We ran r²SCAN on AlMo6Nb (P4/mmm) (+1.5% (001) biaxial strain) and found that its electronic density of states near the Fermi level (within about 0.2 eV) is 0.870 states/eV per atom, its elastic strain energy is 7.694 meV per atom and its average in-plane stress (tensile positive) is 5.192 GPa.
When CsCl-type InRh (+3% (001) biaxial strain) is calculated with WC, the electronic density of states near the Fermi level (within about 0.2 eV) is 0.538 states/eV per atom, the mean Fermi speed is 4.223 10⁵ m/s and the average in-plane stress (tensile positive) is 4.840 GPa.
We ran WC on Fe5Hf (F-43m) (-1% (001) biaxial strain) and found that its electronic density of states near the Fermi level (within about 0.2 eV) is 0.993 states/eV per atom, its spin polarisation in the vicinity of the Fermi level is -26.85 % and its largest local magnetic moment (spin contribution) is 2.711 μB.
When AuZn2Ga (P4/mmm) is calculated with TASK, the electronic density of states near the Fermi level (within about 0.2 eV) is 0.247 states/eV per atom and the mean Fermi speed is 10.96 10⁵ m/s.